Simulation summary

r2SCAN predicts that Ti2CoPd2Si4 (P-3m1) has a cell volume per atom of 15.4 Å³/atom.
PET-OMat-S (machine-learned potential) predicts that PtCu3Al6 (P3m1) (+2.4% biaxial strain in (0001), no Poisson relaxation) has an E(ε) − E(0) of 13.35 meV per atom and an average in-plane stress (σxx + σyy)/2 (tensile > 0) of 5.536 GPa.
PET-MAD-S 1.6 (machine-learned potential) gives ZrGa6 (Fm-3m) an enthalpy of formation of -0.28 eV/atom.
AM05 predicts that YPt3B2 (P6/mmm) (lattice parameters set to YRu3B2 values) has a DOS near EF (about ±0.2 eV) of 0.609 states/eV per atom.